Calculated properties

compound; case; functional; remark; Nb-projected weight of the conduction-band edge [%]; exchange splitting of the conduction band minimum (minority minus majority spin) [eV]
InGaZnO4:Nb (R3m) at a doping concentration of 7.7×10²⁰ cm⁻³ (6.25% of In replaced); layered crystal, Ga and Zn never sharing a layer, neutral dopant supercell, cell not relaxed after doping (undoped r2SCAN lattice), 3m site, no spin-orbit; r²SCAN; "not checked against measurements; another form is close in energy, and other methods may prefer it; its carriers are neither clearly free nor bound"; 1.6; 0.020